Simulation summary

An O atom (bonded to 4 Ga at 1.87 to 2.22 Å) in Ga2O3 with an amorphous structure (defect-free, quenched sample 8) was studied in r2SCAN with semicore states (remark: such values missed their lab check; a learned potential made the glass), where its ¹⁷O C_Q equals 4.16 MHz.
Within r2SCAN+rVV10, the band of the bend of OH bonded to Si (mixed with the Si-O stretch of OH bonded to Si; motion of the slab's own bonds; the lower in wavenumber of 2 such; 3 modes per cell) at the reacting site after the step Zn-O-H* + HfCl4 → Zn-O-HfCl3* + HCl (earlier: ZnMe2 binds at O-H and loses Me as CH4, then H2O replaces the grafted group's Me with OH, releasing CH4) on OH-terminated α-cristobalite SiO2(101) with 4.9 single Si-OH groups per nm² (1.6 nm² cell) (remark: such values missed their lab check in r2SCAN+rVV10; the product may have lower forms) is found to have a minimum harmonic wavenumber among the band's modes of 867 cm-1, a harmonic frequency ω of the band's highest-frequency mode of 917 cm-1, a harmonic IR band position for out-of-plane polarization of 915 cm-1 and a harmonic vibrational wavenumber for polarisation in the surface plane of 894 cm-1.